Calculated properties

A C-on-N substitution (site 2 of 2) in As1 In6 N2 P3 [P3m1] (sublattice concentration 1/8) was studied in HSE06 (remark: doubtful), where its total spin magnetic moment of the cell equals 0.500 μ_B and its maximum site-projected spin moment equals 0.056 μ_B. A Hf-on-Ga substitution in chalcopyrite copper gallium diselenide (Hf doping level: 25%) was studied in r2SCAN, where its total spin magnetic moment of the cell equals 0.952 μ_B and its maximum site-projected spin moment equals 0.430 μ_B. A Ti-on-In substitution (site 1 of 2) in Ag2 In2 Se6 Si1 [Cc] (sublattice concentration 1/8) was studied in r2SCAN, where its total spin magnetic moment of the cell equals 1 μ_B and its maximum site-projected spin moment equals 0.895 μ_B. Within HSE03, Mn substituting for Ti (4-fold site) in Ti8C4N [R-3m] (1 in 16) is found to have a total spin magnetic moment of the cell of 3.209 μ_B and a maximum site-projected spin moment of 2.953 μ_B. A neutral Cr vacancy defect in As1 Cr1 Se1 [P2$_{1}$3] (24 atoms/cell) was studied in r2SCAN+rVV10, where its total spin magnetic moment of the cell equals 18 μ_B and its maximum site-projected spin moment equals 3.067 μ_B. A Na-on-Se substitution (site 2 of 2) in ε-indium monoselenide (sublattice concentration 1/16) was studied in rVV10 (remark: doubtful), where its total spin magnetic moment of the cell equals 0.329 μ_B and its maximum site-projected spin moment equals 0.023 μ_B. Within HSE12s, a neutral vanadium vacancy defect (site 2 of 3) in Hf1 O8 V3 [Cm] (36 atoms/cell) is found to have a total spin magnetic moment of the cell of 4 μ_B and a maximum site-projected spin moment of 0.864 μ_B. In substituting for Co in CsCl-type CoSi [Pm-3m] (12.5% In) was studied in r2SCAN (remark: doubtful), where its total spin magnetic moment of the cell equals 2.898 μ_B. Within r2SCAN, a Te-on-Ta substitution in ferroelectric lithium tantalate [R3c] (Te doping level: 7.14%) is found to have a total spin magnetic moment of the cell of 1 μ_B and a maximum site-projected spin moment of 0.166 μ_B. The neutral Zn self-interstitial in ordered Hg$_{0.4}$Zn$_{0.6}$S$_{0.6}$Se$_{0.4}$ [R3m] (40 atoms/cell) was studied in PBEsol (remark: doubtful), where its total spin magnetic moment of the cell equals 0.163 μ_B and its maximum site-projected spin moment equals 0.034 μ_B. Within r2SCAN+rVV10, P substituting for Te (site 2 of 2) in RbTe [P-62m] (1 in 18) (remark: doubtful: the moment doesn't fit the electron count, so bands are partly filled on this k-mesh) is found to have a total spin magnetic moment of the cell of 2 μ_B and a maximum site-projected spin moment of 0.704 μ_B. Within PBEsol, a Cl-on-O substitution (site 4 of 4) in Cu2 O10 P2 U1 [C2/m] (sublattice concentration 1/20) (remark: doubtful) is found to have a total spin magnetic moment of the cell of 0.045 μ_B and a maximum site-projected spin moment of 0.537 μ_B. Within AK13, V substituting for W in WAlO4 [C2/m] (1 in 6) is found to have a total spin magnetic moment of the cell of 1 μ_B and a maximum site-projected spin moment of 1.057 μ_B. Within PBEsol, Fe substituting for Mn in a sheet of Mn2CoO6 (1 in 8) (remark: doubtful: the moment doesn't fit the electron count, so bands are partly filled on this k-mesh) is found to have a total spin magnetic moment of the cell of 20.74 μ_B and a maximum site-projected spin moment of 2.451 μ_B. Within r2SCAN, a Fe-on-Ga substitution in ordered In$_{0.75}$Ga$_{0.25}$P [Pm] (sublattice concentration 1/4) is found to have a total spin magnetic moment of the cell of 5 μ_B and a maximum site-projected spin moment of 3.594 μ_B. Within AM05, an Y-on-Pd substitution in L12 FePd$_{3}$ (sublattice concentration 1/24) (remark: doubtful) is found to have a total spin magnetic moment of the cell of 32.06 μ_B.